| Formula | Case | Method | Remark | Nuclear quadrupole coupling constant C_Q of ⁶⁷Zn [MHz] | Electric field gradient asymmetry parameter |
|---|---|---|---|---|---|
| InGaZnO4 in a low-density amorphous state at 4.75 g/cm³ | Zn atom (with a share of the trapped electrons; neighbours O at 1.96, 1.98 and 2.12 Å; nearest metal In at 2.58 Å; 1.74 Å from the defect) at an O vacancy (charge 0; the missing O was bonded to 1 In, 1 Ga and 1 Zn; nearest metals In at 1.5 Å, Zn at 1.7 Å, Ga at 2.7 Å, Zn at 2.9 Å and Zn at 3.5 Å) | LAK on r2SCAN geometries | such values missed their lab check; a learned potential made the glass; includes a lasting rearrangement of the glass | 16.1 | 0.72 |